baddeleyite-type hafnium(IV) oxide, (S_O + Sr_Hf) complex, charge +4, at a 3-fold site of O, C1 symmetry, atom: the defect's S, with 3 O, 3 Hf and 1 Sr as neighbours
functional: r²SCAN
Einstein frequency along the stiffest axis (all other atoms fixed): 653 cm^-1
Einstein wavenumber along the intermediate principal axis (all other atoms fixed): 617 cm^-1
single-atom vibrational frequency in the softest direction with all other atoms frozen: 560 cm^-1

α-quartz silicon(IV) oxide (space group P3_221), F_i, charge -1, C1 symmetry, atom: the defect's F, with 1 Si as neighbours
functional: RPBE at r2SCAN's lattice
Einstein frequency along the stiffest axis (all other atoms fixed): 521 cm^-1

diamond cubic elemental silicon (space group Fd-3m), Mg_Si, charge -1, C3v but nearly Td symmetry, atom: the defect's Mg, with 4 Si as neighbours
functional: RPBE at r2SCAN's lattice
highest local vibrational mode (LVM) frequency with only this atom allowed to move (64-site supercell, single-k-point sampling): 301 cm^-1

β-trisilicon tetranitride (space group P6_3/m), (O_N + Si_N) complex, charge -1, C1 symmetry, atom: the defect's O, with 2 Si as neighbours
functional: PBEsol at r2SCAN's lattice
Einstein frequency along the stiffest axis (all other atoms fixed): 927 cm^-1

4H-carborundum (space group P6_3mc), (S_C + H_i) complex, 4H polytype, charge +1, Cs symmetry, atom: the defect's H, with 3 Si as neighbours
functional: r²SCAN
Einstein frequency along the stiffest axis (all other atoms fixed): 2150 cm^-1
Einstein wavenumber along the intermediate principal axis (all other atoms fixed): 1402 cm^-1
single-atom vibrational frequency in the softest direction with all other atoms frozen: 1289 cm^-1

beta-Ga2O3 (space group C2/m), N on O's site next to interstitial H, charge 0, at a 3-fold site of O, Cs symmetry, atom: the defect's H, with 1 N as neighbours
functional: r²SCAN
Einstein frequency along the stiffest axis (all other atoms fixed): 3105 cm^-1
Einstein wavenumber along the intermediate principal axis (all other atoms fixed): 1198 cm^-1
single-atom vibrational frequency in the softest direction with all other atoms frozen: 1168 cm^-1

monoclinic ZrO2 (space group P21/c), Al on Zr's site next to interstitial H, charge 0, C1 symmetry, atom: the defect's H, with 1 O as neighbours
functional: r²SCAN
Einstein frequency along the stiffest axis (all other atoms fixed): 3543 cm^-1
Einstein wavenumber along the intermediate principal axis (all other atoms fixed): 938 cm^-1
single-atom vibrational frequency in the softest direction with all other atoms frozen: 515 cm^-1